DFT results

A slab cut parallel to the (11-20) plane of YAlO<sub>3</sub> (about 8 Å thick (on the ordered crystal's own axes)) was studied in BLYP, where its valence band maximum below the vacuum level equals 6.18 eV.

A nanosheet of WMoSe<sub>4</sub> (space group Pmmn) (2 layers) was studied in rev-vdW-DF2, where its valence band maximum below the vacuum level equals 5.22 eV.

Within HSE06@PBE, Li<sub>2</sub>ZnGeO<sub>4</sub>(010) (space group C2/m) (5.8 Å film) is found to have a valence band maximum below the vacuum level of 7.68 eV.

Within PBE, InGa<sub>2</sub>PAs<sub>2</sub>(11-20) (space group P3m1) (4.1 Å film) is found to have a valence band maximum below the vacuum level of 5.32 eV.